Computed values

We ran PBEsol on HSE06 geometries on a substitutional Be dopant in diamond cubic Si (charge -1, spin 1/2, about Cs symmetry, nucleus: Si with 4 Si at 2.36 to 2.37 Å, 2.36 Å from the atom with the most spin, mean of 2 alike) (remark: probably depends on the cell's size) and found that its Voronoi spin population of the atom is 0.017 electrons. We ran ωB97M-V//ωB97X-D3(BJ) on the gas-phase dissociative ionization e⁻ + ZrCl2(NMe2) → ZrCl2 + NMe2⁺ (rearranged) + 2 e⁻ (remark: not checked against measurements) and found that its thermochemical reaction threshold ΔE(0 K) is 9.85 eV. When Fe on Ga's site next to Li on Ga's site in wurtzite GaN (P63mc) (charge -2, spin 5/2, about Cs symmetry, nucleus: Ga with 4 N at 1.93 to 1.96 Å, 3.18 Å from the atom with the most spin, mean of 2 alike) is calculated with HSE06 (remark: the isotropic part lacks core polarization), the isotropic hf interaction constant a of ⁶⁹Ga is 6.49 MHz and the b(⁶⁹Ga) (axial hf term, A∥ = a + 2b) is 0.79 MHz. We ran G0W0@ωB97X-D3(BJ)//ωB97X-D3(BJ) on gaseous CoCp(N2) (name: (cyclopentadienyl)(dinitrogen)cobalt) (remark: not checked against measurements) and found that its binding energy of occupied level 1 counted down from the HOMO, degenerate levels counted once is 7.0 eV, its binding energy of occupied level 2 counted down from the HOMO, degenerate levels counted once is 7.4 eV, its binding energy of occupied level 3 counted down from the HOMO, degenerate levels counted once is 7.4 eV, its binding energy of occupied level 4 counted down from the HOMO, degenerate levels counted once is 7.8 eV, its binding energy of occupied level 5 counted down from the HOMO, degenerate levels counted once is 8.5 eV and its binding energy of occupied level 6 counted down from the HOMO, degenerate levels counted once is 8.7 eV. When oxidation by aqueous HO$_2$⁻ of the Si–H bond in silicon modeled as a Si(SiH$_3$)$_3$–H cluster (4 further explicit waters, etchant at 1 mol/L, multistep oxidation) is calculated with ωB97M-V/C-PCM//B3LYP-D4 (remark: this method missed its lab check; probably too high, as this functional overestimates saddles with a long O-O bond), the ΔG‡(25 °C, largest rise from reactants or any earlier minimum) is 92.0 kJ mol⁻¹ and the log10 of the per-bond transition state theory rate in s⁻¹ at 25 °C in 1 M etchant is -3.3. When NO adlayer on the Al/Ru-terminated RuAl(110) surface (1.01 nm² cell) is calculated with rev-vdW-DF2 (remark: not checked against measurements; at best metastable in rev-vdW-DF2), the E$_{ads}$ per adsorbate at 9.9 nm⁻² (average, negative = bound) is -2.48 eV and the E$_{ads}$ per adsorbate at 15.8 nm⁻² (average, negative = bound) is -1.71 eV. We ran rev-vdW-DF2 on the reaction HI* → H* + I* on Rh(111) precovered with 1.9 acac per nm² (1.57 nm² cell, acac: acetylacetonate) (remark: not checked against measurements) and found that its reaction energy for separately adsorbed reactants and products is -1.99 eV. We ran rev-vdW-DF2 on the reaction Zr(CH3O)(MeCp)2(CH3)* + H* → Zr(CH3O)(MeCp)(CH3)* + MeCpH* on Al-terminated D023-ZrAl3(110) (MeCpH: 1-methylcyclopentadiene) (remark: this method missed its lab check; the path may rise further; only an estimate, as no saddle converged) and found that its E$_a$ relative to separately adsorbed reactants is 1.56 eV. We ran r2SCAN on r2SCAN+rVV10 geometries on a free-standing HfO$_2$ slab (parent phase: polar orthorhombic Pca21, orientation: (111), cation layers: 6) (polar axis c, 1×2 cell, with 2 × (OH⁻ added on the positive face and H⁺ added on the negative face), doped with 2 La for Hf and 1 O vacancy per 90 Å² cell, dopants in the outermost cation layer at the polarization's negative face) (remark: the same calculation in r2SCAN+rVV10 missed its lab check; includes a lasting rearrangement of the host) and found that its La segregation energy with respect to the middle of the slab (negative values favour segregation) is -1.822 eV per La. We ran RPBE//rev-vdW-DF2 on the surface reaction CH$_3$CH_ads → CH$_3$_ads + CH_ads over Ir(100) (remark: not checked against measurements) and found that its reaction energy for separately adsorbed reactants and products is -0.35 eV. We ran HSE06 on the Ca-Ti pair (Ca$_{\mathrm{Zr}}$–Ti$_{\mathrm{Zr}}$) in monoclinic ZrO$_2$ (in its lowest form at each charge) (remark: the pair may not be bound; not checked against measurements) and found that its charge-state transition level (−3/−2) referenced to the VBM is 4.36 eV, its pressure derivative of the (-2/-3) level position above the valence-band maximum is 17 meV/GPa and its pressure dependence of the (-2/-3) level depth below E$_C$, d(E$_C$ − E$_T$)/dP is -21 meV/GPa. We ran r2SCAN on a Ga atom (bonded to 5 O; 3.91 Å from the defect) at interstitial H (charge -1; as H on metal; nearest metals In at 1.8 Å, Ga at 1.9 Å, In at 2.5 Å, Zn at 2.6 Å and In at 3.2 Å) in amorphous In-Ga-Zn-O (In:Ga:Zn = 2:3:1) (remark: such values missed their lab check; a learned potential made the glass; usually not the lowest form at this charge) and found that its C_Q(⁷¹Ga) is -14.7 MHz and its electric-field-gradient (EFG) asymmetry η is 0.66. We ran r2SCAN on an As vacancy near the interface of Al2O3 on cation-terminated In0.5Ga0.5As(001) (7.9 Å into the In0.5Ga0.5As from interface 1, the upper cation-terminated (001) face of In0.5Ga0.5As against Al2O3, at a site bonded to 2 Ga + 2 In, Fermi level at the VBM of In0.5Ga0.5As, against grey As) (remark: one site in one model; not converged with the cell's size; not checked against measurements) and found that its ΔH$_f$ (q = -1) is 3.34 eV. When the band of the Hf-O stretch of OH bonded to Ge and Hf (mixed with the antisymmetric Hf-Cl stretch of Cl bonded to Hf; one mode per cell) at the reacting site after the step O-H* + HfCl4 → O-HfCl3* + HCl on (OH + H)/Ge(100)-(2×1) with one pair on every dimer and all pairs oriented alike along the row (1.3 nm² cell) is calculated with PBEsol (remark: the product may have lower forms), the mean bond distance of the stretching bonds is 2.203 Å. We ran DD-PBE0 on HSE06 geometries on the F-In pair (F$_{\mathrm{O}}$–In$_{\mathrm{Hf}}$) in baddeleyite-type HfO$_2$ (charge -1, spin 1/2, on the O site with 3 Hf at a mean 2.08 Å, about C1 symmetry, nucleus: Hf with 7 O at 2.06 to 2.24 Å, 4.01 Å from the atom with the most spin) (remark: this charge is never the stable one; the isotropic part lacks core polarization) and found that its isotropic hyperfine coupling constant of ¹⁷⁷Hf is 8.32 MHz and its ¹⁷⁷Hf anisotropic hyperfine parameter b (A∥ = a + 2b) is 0.74 MHz. We ran ωB97M-V//r2SCAN+rVV10 with a CCSD(T) cluster correction on the reaction O-H* + AlMe3 → O-AlMe2* + CH4 (first ligand exchange) on α-quartz SiO$_2$(10$\bar{1}$0) with 7.6 vicinal silanol groups per nm² (1.31 nm² cell) (remark: not checked against measurements) and found that its binding energy before reaction (negative if bound) is -1.14 eV, its ΔE$_{rxn}$ from the separated reactants to the separated products is -2.84 eV, its energy of the adsorbed products relative to the separated reactants, before desorption is -3.00 eV and its desorption energy of the gas-phase product is 0.16 eV.